compound & space group & lab value & method & result \\
\hline
Li2Ga2GeS6 & Fdd2 & - & r2SCAN+rVV10 & density 2.95 g/cm³; energy above competing phases 33 meV/atom; cohesive energy 3.82 eV/atom \\
CuGaTeSe & Pmm2 & - & DFT-r2SCAN & density 5.76 g/cm³; energy above competing phases 34 meV/atom; cohesive energy 3.31 eV/atom \\
CdSnAsP & I212121 & - & DFT-r2SCAN & density 5.21 g/cm³; energy above competing phases 4 meV/atom; cohesive energy 2.82 eV/atom \\
Ta4C3 & R3m & - & DFT-r2SCAN & density 14.67 g/cm³; energy above competing phases 59 meV/atom; cohesive energy 8.42 eV/atom; states at Fermi level 0.19 per eV per atom \\
BaPb6Sn2 & Immm & - & DFT-r2SCAN & density 9.16 g/cm³; energy above competing phases 113 meV/atom; cohesive energy 2.95 eV/atom; states at Fermi level 0.60 per eV per atom \\
Ca3InO & Pm-3m & - & DFT-r2SCAN & density 3.63 g/cm³; energy above competing phases -2 meV/atom; cohesive energy 3.87 eV/atom; states at Fermi level 0.62 per eV per atom \\
perovskite Mn2CrSbO6 & - & - & r2SCAN+U & density 5.92 g/cm³; energy above competing phases 31 meV/atom \\
HgCrO4 & Cmcm & HgCrO4 (monoclinic): density = 6.06 g/cm³ (298 K) & r2SCAN+rVV10 & density 6.00 g/cm³; energy above competing phases 11 meV/atom; cohesive energy 3.97 eV/atom \\
CuIn4AlSe8 & P-42m & - & r2SCAN+rVV10 & density 5.22 g/cm³; energy above competing phases 8 meV/atom; cohesive energy 3.55 eV/atom \\
Sc4GeTe3 & Cmmm & - & DFT-r2SCAN & density 5.38 g/cm³; energy above competing phases 16 meV/atom; cohesive energy 4.61 eV/atom; states at Fermi level 0.49 per eV per atom \\
Y3Pd3Sb4 & I-43d & - & r2SCAN+rVV10 & density 7.71 g/cm³; energy above competing phases 95 meV/atom; cohesive energy 4.78 eV/atom; states at Fermi level 0.66 per eV per atom \\
Be2Si2As3P & C2 & - & DFT-r2SCAN & density 3.73 g/cm³; energy above competing phases 4 meV/atom; cohesive energy 3.95 eV/atom \\
AgCdSb & F-43m & - & DFT-r2SCAN & density 7.83 g/cm³; energy above competing phases 65 meV/atom; states at Fermi level 0.29 per eV per atom \\
Ti4CoSb2 & I4/mcm & - & r2SCAN+rVV10 & density 6.44 g/cm³; energy above competing phases 55 meV/atom; cohesive energy 4.83 eV/atom; states at Fermi level 0.45 per eV per atom \\
BaLaO & P4/nmm & - & DFT-r2SCAN & density 4.13 g/cm³; cohesive energy 4.96 eV/atom; states at Fermi level 0.64 per eV per atom \\
LiScSeS & R3m & - & DFT-r2SCAN & density 3.51 g/cm³; energy above competing phases 7 meV/atom; cohesive energy 4.69 eV/atom \\